With DFT-r2SCAN, we obtain for Ca2 Ge1 Ni3 (space group R-3m, rhombohedral) a quadrupole coupling size (Ni) of 8.52 MHz, a highest NQR line (Ni) of 4.56 MHz, a field gradient Vzz (Ge) of 1.80 ×10²¹ V/m², a field gradient's asymmetry (Ge) of 0.00, a quadrupole coupling size (Ge) of 8.51 MHz and a highest NQR line (Ge) of 1.42 MHz.
With r2SCAN+U, we obtain for CrIrSbO6 (space group P42nm) a quadrupole coupling size (Sb) of 98.1 MHz and a highest NQR line (Sb) of 29.2 MHz.
Calculations on C<sub>6</sub>H<sub>10</sub>O<sub>2</sub>S (space group Pnma, orthorhombic) with r2SCAN+rVV10 yield a quadrupole coupling size (S) of 2.23 MHz and a highest NQR line (S) of 1.26 MHz.
With DFT-r2SCAN, we obtain for Al2 Ga1 Hf3 Ir2 Ni1 (space group Amm2, orthorhombic) a quadrupole coupling size (Ga) of 17.5 MHz, a highest NQR line (Ga) of 9.16 MHz, a field gradient Vzz (Al) of 1.21 ×10²¹ V/m², a field gradient's asymmetry (Al) of 0.63, a quadrupole coupling size (Al) of 4.29 MHz and a highest NQR line (Al) of 1.21 MHz.